Simulation summary

With DFT-HSE06, we obtain for an O vacancy filled by one H in amorphous In2O3 (150-atom simulation cells) (mean over 3 sites with 3 In around the site, Fermi level at the conduction band minimum, against ½O2 and ½H2) (remark: a learned potential made the glass; not checked against measurements) an E_f (q = +1) of 2.27 eV.

With HSE06 ΔSCF on r2SCAN geometries, we obtain for a Zn atom (neighbours O at 1.92, 1.92 and 2.05 Å; H at 1.63 Å; nearest metal Zn at 2.60 Å; 1.63 Å from the defect) at an O vacancy with one H 3.9 Å away (charge -1; as H on metal; the missing O was bonded to 4 Zn; the metals nearest to the vacant site are Zn at 1.6 Å, Zn at 1.8 Å, Zn at 1.9 Å, Zn at 2.1 Å and Zn at 2.9 Å) in amorphous ternary oxide containing gallium and zinc in a mole ratio of 1 to 2 (remark: not checked against measurements; a learned potential made the glass; it may ionize in a larger cell; metals trap two of the electrons, and in HSE06 such forms are almost never as stable as charge +1; without the cell's charged background, about 0.2 eV higher per unit of positive charge) a Zn 2p core-level binding energy shift relative to the Zn average in the defect-free film of -0.17 eV.